formula, space group, system, theory, remark, result
dibarium trisilicate, P21, "(001) biaxial strain, ε = +0.75%", r2SCAN+D3(BJ)-ATM, -, "strain-induced change in total energy 0.587 meV/atom; average in-plane normal stress (+ tensile, − compressive) 0.794 GPa"
CBrN, Pmmn, "(010) biaxial strain, ε = -1.6%", rVV10, -, "strain-induced change in total energy 1.850 meV/atom; average in-plane normal stress (+ tensile, − compressive) -0.924 GPa"
Cs2InF5, P4/mmm, -0.75% biaxial strain in the (001) plane, DFT (r2SCAN), -, "strain-induced change in total energy 0.683 meV/atom; average in-plane normal stress (+ tensile, − compressive) -0.264 GPa"
elemental ruthenium, -, "[1-100], [0001] shear strain component = +1.12%", PET-OMAD-S (machine-learned potential), -, strain-induced change in total energy 0.915 meV/atom; shear stress component 1.974 GPa
Cd5Be3S7Te, Cm, "-3% uniaxial strain along [010], other dimensions held", MACE-MPA-0 (machine-learned potential), -, strain-induced change in total energy 4.929 meV/atom; uniaxial stress (tension positive) -2.429 GPa
In3AlP4, R-3m, "+3% uniaxial strain along [0001], other dimensions held", PET-OMat-S (machine-learned potential), -, strain-induced change in total energy 6.492 meV/atom; uniaxial stress (tension positive) 3.433 GPa
CaPt2GaPb, P4/nmm, "(001)-plane biaxial strain: -2.4%, cell clamped out of plane", PET-MAD-S 1.6 (machine-learned potential), -, "strain-induced change in total energy 13.02 meV/atom; average in-plane normal stress (+ tensile, − compressive) -4.310 GPa"
Mg2RhIn, Cmcm, "[001], [010] shear strain component = +2.4%", PET-MAD-S 1.6 (machine-learned potential), -, strain-induced change in total energy 0.782 meV/atom; shear stress component 0.588 GPa
TiCo, Pm-3m, "(110)-plane biaxial strain: +2%, cell clamped out of plane", MEAM (force field), -, "strain-induced change in total energy 12.64 meV/atom; average in-plane normal stress (+ tensile, − compressive) 7.734 GPa"
Ni3AgIn4, Im-3m, +1.5% shear strain between [001] and [110], PET-OMAD-S (machine-learned potential), -, strain-induced change in total energy 0.553 meV/atom; shear stress component 0.746 GPa
elpasolite Cs2NaYBr6, -, "(001) biaxial strain, ε = +1.6%", BLYP, -, "strain-induced change in total energy 2.025 meV/atom; average in-plane normal stress (+ tensile, − compressive) 0.497 GPa"
LaNi, Cmcm, "(001) biaxial strain, ε = +1%", CHGNet 0.3.0 (machine-learned potential), -, "strain-induced change in total energy 0.425 meV/atom; average in-plane normal stress (+ tensile, − compressive) 0.307 GPa"
Hf4Se3Te5, -, "sheet, biaxial in-plane strain ε = +1.5%", PET-MAD-S 1.6 (machine-learned potential), -, "strain-induced change in total energy 3.743 meV/atom; average in-plane stress σ_2D (+ tensile, − compressive) 0.868 N/m"
dimagnesium silicide, Fm-3m, uniaxial [111] strain of +0.8%, optB88-vdW, -, strain-induced change in total energy 0.450 meV/atom; uniaxial stress (tension positive) 0.852 GPa
AgAuCl4, C2/m, "+4.5% uniaxial strain along [001], other dimensions held", r2SCAN+D3(BJ), -, strain-induced change in total energy 5.218 meV/atom; uniaxial stress (tension positive) 1.509 GPa
FeCoPt5, R3m, uniaxial [0001] strain of +1.5%, EAM (force field), -, strain-induced change in total energy 2.165 meV/atom; uniaxial stress (tension positive) 3.339 GPa
Ti3IrNi3Si5, R3m, "(0001)-plane biaxial strain: +2%, cell clamped out of plane", PET-OMat-S (machine-learned potential), -, "strain-induced change in total energy 11.18 meV/atom; average in-plane normal stress (+ tensile, − compressive) 5.769 GPa"
dimorphite (tetraarsenic trisulfide), -, "(001)-plane biaxial strain: +1%, cell clamped out of plane", rev-vdW-DF2, -, "strain-induced change in total energy 0.301 meV/atom; average in-plane normal stress (+ tensile, − compressive) 0.232 GPa"
InGa4P2As3, Imm2, -1.5% biaxial strain in the (001) plane, PET-OMAD-S (machine-learned potential), -, "strain-induced change in total energy 3.278 meV/atom; average in-plane normal stress (+ tensile, − compressive) -1.564 GPa"
magnesium thioindate, P63mc, uniaxial [1-100] strain of -1%, SevenNet-l3i5+D3(BJ) (machine-learned potential), -, strain-induced change in total energy 0.323 meV/atom; uniaxial stress (tension positive) -0.447 GPa
LaPtAlGe, Cmcm, "+2% [010] uniaxial strain, lateral dimensions fixed", MACE-MPA-0 (machine-learned potential), -, strain-induced change in total energy 3.823 meV/atom; uniaxial stress (tension positive) 2.769 GPa
CdI2-type silicon(IV) sulfide, -, "[0001], [1-100] shear strain component = +6.75%", r2SCAN+D3(BJ), -, strain-induced change in total energy 2.076 meV/atom; shear stress component 0.460 GPa
cubic Laves phase Au2Pb, -, "(001) biaxial strain, ε = -0.5%", DFT (LDA), -, "strain-induced change in total energy 0.500 meV/atom; average in-plane normal stress (+ tensile, − compressive) -0.762 GPa"
Mo2Ga2C, P63/mmc, uniaxial [0001] strain of +0.8%, SevenNet-l3i5 (machine-learned potential), -, strain-induced change in total energy 0.471 meV/atom; uniaxial stress (tension positive) 1.273 GPa
In3Ga3P2As4, P3m1, "(11-20)-plane biaxial strain: +2.4%, cell clamped out of plane", PET-OMAD-S (machine-learned potential), -, "strain-induced change in total energy 12.46 meV/atom; average in-plane normal stress (+ tensile, − compressive) 3.206 GPa"
IrIn2BiO8, Cmmm, "(001) biaxial strain, ε = +1.6%", SevenNet-l3i5 (machine-learned potential), -, "strain-induced change in total energy 4.985 meV/atom; average in-plane normal stress (+ tensile, − compressive) 3.692 GPa"
barium difluoride, P4/nmm, uniaxial [110] strain of -1%, PET-OMat-S (machine-learned potential), -, strain-induced change in total energy 0.191 meV/atom; uniaxial stress (tension positive) -0.318 GPa
In5PAs4, Imm2, "(100) biaxial strain, ε = +1.5%", vdW-DF-cx, -, "strain-induced change in total energy 4.183 meV/atom; average in-plane normal stress (+ tensile, − compressive) 1.547 GPa"
tantalum monoarsenide, I41md, uniaxial [100] strain of -1%, r2SCAN+D3(BJ)-ATM, -, strain-induced change in total energy 1.050 meV/atom; uniaxial stress (tension positive) -1.881 GPa
metacinnabar (mercury(II) sulfide), -, "(001)-plane biaxial strain: +1.5%, cell clamped out of plane", hybrid DFT (HSE06), "doubtful: the k-mesh, or the interpolation on it, may be too coarse", "strain-induced change in total energy 5.022 meV/atom; average in-plane normal stress (+ tensile, − compressive) 1.866 GPa"
Ni2GeS4, Fd-3m, "(001) biaxial strain, ε = +3%", PET-OMat-S (machine-learned potential), -, "strain-induced change in total energy 5.043 meV/atom; average in-plane normal stress (+ tensile, − compressive) 1.831 GPa"
Ge3Si4C3, Cm, "(100)-plane biaxial strain: +1.5%, cell clamped out of plane", GFN1-xTB (tight binding), -, "strain-induced change in total energy 5.616 meV/atom; average in-plane normal stress (+ tensile, − compressive) 3.815 GPa"